DFT results

Calculations on an O atom (bonded to 3 In and 1 Zn; 3.08 Å from the defect) at an O vacancy holding two H (charge +2; as one H on metal and a hydroxyl; the missing O was bonded to 1 In and 2 Zn; nearest metals Zn at 1.7 Å, In at 2.1 Å, Zn at 2.5 Å, In at 3.4 Å and In at 3.5 Å) in In-Zn-O in the amorphous phase (In:Zn at. ratio 2:1) with HSE06 on r2SCAN geometries (remark: such values missed their lab check; a learned potential made the glass; the sign means little, as η is near 1) yield a C_Q(¹⁷O) of 2.92 MHz.
Calculations on the reaction O-Fe(C5H5)* + O3 → O-Fe(C5H5O3)* (oxidant's insertion; following O-H* + FeCp2 → O-Fe(C5H5)* + CpH; the grafted Fe is bonded to one O and one OH of the surface) on low-cristobalite SiO$_2$(101) with 4.9 single silanol groups per square nanometre (1.63 nm² supercell) with transition-state theory on RPBE//r2SCAN+rVV10 (remark: not checked against measurements; a barrierless path may exist; one determinant describes ozone poorly) yield a log₁₀ of the rate of crossing the barrier from the gas, per free site, in s⁻¹, at p = 1 Torr and T = 100 °C of -2.1, a log₁₀ of the rate of crossing the barrier from the gas, per free site, in s⁻¹, at p = 1 Torr and T = 200 °C of -1.6, a log₁₀ of the rate of crossing the barrier from the gas, per free site, in s⁻¹, at p = 1 Torr and T = 300 °C of -1.2, a log₁₀ of the rate of crossing the barrier from the gas, per free site, in s⁻¹, at p = 1 Torr and T = 400 °C of -0.9, a log10(k/s⁻¹) from an intermediate at 100 °C of 5.8 and a log10(k/s⁻¹) from an intermediate at 200 °C of 7.1.
Calculations on a Ga atom (bonded to 1 O at 1.93 Å and 3 N at 1.93 to 1.95 Å; bonded to the added O; 1.6 Å into the GaN from the interface at the N face (000-1) of GaN) at an N dangling bond (backed by three Ga) with O in place of the N (charge 0; 1.2 Å into the GaN from the interface at the N face (000-1) of GaN) in a stack of Al$_2$O$_3$/GaN(0001) with r2SCAN ΔSCF on HSE06 geometries (remark: atoms' shifts narrowly missed their lab check; one small model of the interface; the glass has partly ordered) yield a Ga 2p core-level shift relative to the mean binding energy inside defect-free GaN of 0.43 eV.
Calculations on a Cu dopant on a Ru site in RuSi (Pm$\bar{3}$m) with DFT-r2SCAN yield a Bader charge on Cu of -0.04 e, a Cu site moment, m(Cu) of 0 Bohr magnetons, a relaxation volume of -0.1 Å³, a closest Cu-Si contact of 2.51 Å and a closest Cu-Ru contact of 2.91 Å.
With DFT-r2SCAN, we obtain for a C dopant on an O site in bixbyite In$_2$O$_3$ (spin magnetic moments of 0 and 1 μB in charge states +6 and +5, respectively) (remark: it has rearranged away from the named sites; one charge is never the lowest (negative U); an unsure charge correction; the host also self-traps holes; such barriers missed their lab check, and real ones can be far lower) a classical barrier for hole capture at charge state +5 (configuration-coordinate diagram) of 0.00 eV.
With r2SCAN+rVV10, we obtain for the reaction SnH3* + H* → SnH2* + H2(g) (elimination from an adsorbed fragment; the group's H leaves with the other site's H) at the two atoms of one dimer (Si-SnH3 and Si-H) on otherwise hydrogen-covered, 2×1-reconstructed (001) surface of silicon (cell area 2.36 nm²) (remark: not checked against measurements; a state may be no true minimum; the path's product lies well above the lowest) an E(TS) − E(adsorbed products) of 0.09 eV.
Calculations on (0001) cleavage through a layer of substitutional Al on Ru sites in Ru (P6$_3$/mmc) (aluminum sheet concentration 15.79/nm², equivalent to 1 in each primitive planar cell, neutral supercell, split at an interlayer distance of 2.13 Å) with RPBE on rescaled r2SCAN geometries (remark: the same calculation in r2SCAN missed its lab check) yield a segregation energy per Al atom from the bulk to the relaxed fracture surface (negative for an embrittler) of -0.17 eV and a change in relaxed work of separation ΔW$_{sep}$/W$_{sep}$,0 relative to the pure crystal of -8.7 %.
Calculations on sodium- and indium-codoped wurtzite ZnO, with 4.17% and 4.17% of cation sites occupied, respectively (0 GPa, one Zn$_{44}$Na$_2$In$_2$O$_{48}$ quasirandom supercell, spatially uniform +P to −P switching through P6_3/mmc) with DFT-PBEsol (remark: not checked against measurements) yield a ferroelectric switching barrier of 100.4 meV per formula unit, an energy of the polarization-reversed state with respect to the starting state, for a fixed dopant arrangement of 3.1 meV per formula unit and a half of the polarisation reversal 2P_s along the c-axis of 83.2 μC/cm2.
With ωB97X-D3(BJ), we obtain for the encounter complex of the gas-phase protolysis Nb(N(CH$_3$)$_2$)5 + H$_2$O$_2$ → Nb(N(CH$_3$)$_2$)4(OOH) + HN(CH$_3$)$_2$ (2S+1 = 1) a H–N distance (bond formed in the reaction) of 1.74 Å and a Mayer bond order of the H–N bond formed in the reaction of 0.09.
Calculations on the reaction Ge-Se + CH3OH → Ge-OCH3 + H-Se of one molecule with one Ge-Se bond in GeSe in non-crystalline form (lowest-lying among such bonds considered) with r2SCAN+rVV10 (remark: barely checked against measurements; a learned potential made the glass; probably about 0.2 eV too low, to judge by coupled cluster on molecules; a higher saddle may lie on the way) yield an E$_{TS}$ (vs. free gas + empty glass) of 0.50 eV.
Calculations on interstitial Be in Zr (P63/mmc) with RPBE on r2SCAN geometries (remark: not checked against measurements) yield a solution energy of Be relative to bulk Be of 1.34 eV.
Calculations on HfO$_2$ in the tetragonal P42/nmc structure with La replacing 6.25% of the cations, charge-balanced by vacancies on 1.56% of the O sites (Hf$_{30}$La$_2$O$_{63}$ SQS supercell, one configuration, matched to the polar phase's (111) plane at -1% biaxial strain, own lowest-energy orientation) with DFT (LDA) (remark: the same calculation in r2SCAN+rVV10 missed its lab check; the tetragonal cell is distorted, and is tetragonal only on average) yield an energy difference from the polar Pca2_1 film, E − E$_{film}$(Pca2_1) of 16.7 meV per formula unit.
Calculations on an O atom (bonded to 3 In; 3.72 Å from the defect) at an O vacancy with one H 3.4 Å away (charge -1; as H on metal; the missing O was bonded to 2 In, 1 Ga and 1 Zn; the metals nearest to the vacant site are In at 1.9 Å, In at 1.9 Å, In at 2.5 Å, Zn at 2.5 Å and Ga at 3.3 Å) in amorphous In-Ga-Zn oxide (In:Ga:Zn = 3:1:1) with DFT-r2SCAN (remark: not checked against measurements; a learned potential made the glass; metals trap two of the electrons, and in HSE06 such forms are almost never as stable as charge +1; without the cell's charged background, about 0.2 eV higher per unit of positive charge; with the core hole its sign may differ) yield an initial-state contribution to the O 1s binding energy shift from the average over O atoms in the defect-free film of -0.24 eV and an initial-state O 1s core-level binding energy shift relative to the same atom in the defect-free structure of -0.18 eV.
Calculations on an N dangling bond bonded to two Ga and one Al, close to the interface of SiO$_2$ on polar Al$_{0.25}$Ga$_{0.75}$N faces (0.8 Å into the Al0.25Ga0.75N from interface 2, the N face, (000-1), of Al0.25Ga0.75N against SiO2, total charge 0, reaction: N-H + H′2 → N-H′ + HH′) with DFT-r2SCAN (remark: one path at one site in one model; only H's modes are counted; not checked against measurements) yield a ZPE correction to E$_a$,fwd with ordinary hydrogen (protium) of 0.014 eV, a ΔE$_{ZPE}$‡ (forward, D) of 0.010 eV, a zero-point energy correction to the reverse barrier for hydrogen of 0.015 eV, a zero-point vibrational energy correction to the reverse activation barrier, deuterium isotope of 0.011 eV, a zero-point vibrational energy (ZPVE) correction to the energy of reaction, with H of -0.002 eV and a ZPE correction to ΔE$_{rxn}$ with D in place of H of -0.001 eV.
Calculations on an O atom (bonded to 1 Ga and 3 Zn; 3.36 Å from the defect) at an O vacancy holding one H (charge +1; as H on metal; the missing O was bonded to 1 Ga and 2 Zn; nearest metals Zn at 1.7 Å, Zn at 1.9 Å, Ga at 2.4 Å, Zn at 2.8 Å and Zn at 2.8 Å) in amorphous Ga-Zn oxide (Ga:Zn = 1:5) with LAK on r2SCAN geometries (remark: such values missed their lab check; a learned potential made the glass) yield a C_Q(¹⁷O) of 1.68 MHz.
With PBEsol on r2SCAN+rVV10 geometries, we obtain for a free-standing ($\bar{1}$11) slab of monoclinic (P21/c) ZrO$_2$ with 6 cation layers (with 2 H2O taken up on each face, doped with 2 N for O and 1 O vacancy per 44 Å² cell, dopants in the middle layers) (remark: not checked against measurements) an E$_{sol}$ (NH$_3$ in, H$_2$O out) of 2.875 eV per N.